Computed values

Compound  System  Theory  Ground-state spin multiplicity
gaseous PdCl2(tmeda)⁺  cation of: dichloro(tetramethylethylenediamine)palladium  ωB97M-V//ωB97X-D3(BJ)  2
gaseous Cu(P(CH2)(CH3)2)(acac)  acac: acetylacetonate  ωB97M-V//ωB97X-D3(BJ)  2